| Formula | Symmetry | Case | Functional | Remark | Activation energy for N-vacancy-mediated diffusion at equilibrium under Ta-rich conditions, referenced to the most stable site [eV] | Equilibrium activation energy Q for diffusion via N vacancies in the N-rich limit, measured from its lowest-energy site [eV] |
|---|---|---|---|---|---|---|
| TaN (tantalum nitride) | P-6m2 | Ir in solid solution, chemical potentials bounded by the elemental phases or spontaneous vacancy formation, competing compounds not considered | PBEsol on r2SCAN geometries | the same calculation in r2SCAN missed its lab check | 7.77 | 15.77 |